Simulation summary

DFT-LDA gives 2H-SnS2 (P-3m1) (+1.8% shear strain between [1-100] and [0001]) an energy relative to the unstrained cell of 0.246 meV/atom and a shear stress of 0.198 GPa.
PET-MAD-S 1.6 (machine-learned potential) gives WMo3N4 (P-3m1) (+2% uniaxial strain along [1-100], other dimensions held) an energy relative to the unstrained cell of 5.383 meV/atom and a uniaxial stress, positive in tension of 8.624 GPa.
PET-MAD-S 1.6+D3(BJ) (machine-learned potential) predicts that YGaAlN3 (Cm) (+1.5% uniaxial strain along [001], other dimensions held) has an energy relative to the unstrained cell of 2.433 meV/atom and a uniaxial stress, positive in tension of 4.012 GPa.
GFN1-xTB (tight binding) gives wurtzite BN (+0.75% (0001) biaxial strain) an energy relative to the unstrained cell of 2.163 meV/atom and a mean in-plane stress, positive in tension of 7.692 GPa.
PET-OMAD-S (machine-learned potential) gives CaMgZn4As4 (P2/m) (-3.6% (001) biaxial strain) an energy relative to the unstrained cell of 21.10 meV/atom and a mean in-plane stress, positive in tension of -4.976 GPa.
PET-OMAD-S (machine-learned potential) gives AgLiS (Cmcm) (+2% (010) biaxial strain) an energy relative to the unstrained cell of 1.972 meV/atom and a mean in-plane stress, positive in tension of 0.803 GPa.
MACE-MPA-0 (machine-learned potential) gives YLuTa2O8 (C2) (uniaxial strain ∥ [010]: +3%) an energy relative to the unstrained cell of 6.161 meV/atom and a uniaxial stress, positive in tension of 5.125 GPa.
DFT (r2SCAN) predicts that Ba2SnTiO6 (P4/mmm) (+0.8% (001) biaxial strain) has an energy relative to the unstrained cell of 1.757 meV/atom and a mean in-plane stress, positive in tension of 2.582 GPa.
DFT (PBE) predicts that AgCuHgI4 (P222) (-1% biaxial strain in the (001) plane) has an energy relative to the unstrained cell of 0.622 meV/atom and a mean in-plane stress, positive in tension of -0.236 GPa.
MACE-MPA-0 (machine-learned potential) gives ZrTaC2 (R-3m) (+2.4% [0001]/[1-100] shear strain) an energy relative to the unstrained cell of 5.122 meV/atom and a shear stress of 5.707 GPa.
SCAN predicts that Sn2Ge5Si (Pm) (uniaxial strain ∥ [100]: +4.5%) has an energy relative to the unstrained cell of 15.71 meV/atom and a uniaxial stress, positive in tension of 4.468 GPa.
SevenNet-0 (machine-learned potential) gives Zr3HfO8 (P-4m2) (-1.5% (110) biaxial strain) an energy relative to the unstrained cell of 5.503 meV/atom and a mean in-plane stress, positive in tension of -5.155 GPa.